Computed values

formula  system  functional  remark  ¹¹⁵In isotropic hyperfine coupling constant [MHz]  principal value of A(¹¹⁵In) with the smallest magnitude [MHz]  ¹¹⁵In hyperfine interaction along the principal axis of second-strongest coupling [MHz]  largest-magnitude principal value of the ¹¹⁵In hyperfine tensor [MHz]
amorphous InGaZnO4 quenched at 270 K/ps  In atom (neighbours O at 2.15, 2.26, 2.30 and 2.31 Å; nearest metal Zn at 3.13 Å; 3.27 Å from the defect) with the most spin in its sphere at an O vacancy holding one H (charge 0; as H on metal; the missing O was bonded to 2 In and 1 Ga; nearest metals Ga at 1.7 Å, In at 2.3 Å, In at 3.3 Å, Ga at 3.5 Å and Zn at 3.7 Å)  r2SCAN  not checked against measurements; a learned potential made the glass; this method's Ga and In couplings were 30 to 70% too small in two measured radicals; the isotropic part lacks core polarization; this form is never the stable one in HSE06  7105  7019  7027  7270